First-principles data

| Formula | System | Method | Remark | Result |
|---|---|---|---|---|
| aqueous Si-O scission with HF2⁻ as the etching species (Si(OSiH3)2Cl-OSiH3 cluster for SiO2) | associative attack at 1 molar etchant, with 3 more water molecules included explicitly | LC-ωPBE-D3(BJ)/SMD//B3LYP-D4 | this method missed its lab check; in ωB97M-V/SMD it lies below a neighboring minimum, so is no barrier from that side | Gibbs free energy of the second transition state (H transfer) relative to the separated reactants at 25 °C 34.1 kJ/mol |
| Si-N bond-breaking step in wet etching of hydrogen-rich nitride or polysilazane by aqueous HF2⁻ (cluster model SiH3-NHSiH3) | associative attack at 1 molar etchant, with 3 more water molecules included explicitly | ωB97M-V/SMD//B3LYP-D4 | this method missed its lab check; no saddle was found, so a constrained structure stands in for it | Gibbs free energy change ΔG on going from the separated reactants to the second TS (Si–N scission) at 25 °C 3.0 kJ/mol |